Calculated properties

* CaCu3Ru4O12 (space group Im-3), neutral O vacancy, O-rich: GGA-PBEsol formation energy 3.13 eV
* Sc2GeS (space group R-3m, No. 166), neutral S vacancy, S-rich: r²SCAN formation energy 4.98 eV